Computed values

With PET-OMat-S (machine-learned potential), we obtain for CoIr3Ni in No. 8 a polycrystalline transverse sound velocity of 2.833 km/s and a Debye temperature from elastic constants of 397.5 K.
With PBEsol, we obtain for strontium aluminum tantalate in No. 12 (remark: without LO-TO splitting) a highest optical phonon frequency at Γ of 856 cm-1.
Calculations on BeZnTe2 in No. 115 with r2SCAN yield an a-axis length of 4.152 Å, a c-axis length of 5.926 Å, a mass per unit volume of 5.357 g cm⁻³, an average nearest-neighbour interatomic distance of 2.518 Å and a minimum distance from Zn to any other atom of 2.622 Å.
With HSE06, we obtain for BaCaIn2N2 in No. 74 an enthalpy of formation of -0.35 eV/atom.
With LDA (VWN), we obtain for Ti2Ir2BiSb in No. 115 (remark: doubtful) an effective mass of electrons of 0.67 m_0.
Calculations on AgPO3 in C2/m with PBEsol (remark: doubtful) yield a ⟨ε∞⟩ of 4.548 and a n_avg (long-wavelength limit, mean over directions) of 2.133.
With PBEsol, we obtain for Ge5Si in No. 119 (remark: doubtful: two programs disagree under PBEsol) a c-axis lattice thermal conductivity at 300 K of 31.22 W/(m K).
Calculations on Pb3MgS3Se in No. 160 with r2SCAN yield a wavenumber of the lowest-lying optical phonon at the Brillouin zone centre (negative if imaginary) of 37.44 cm-1.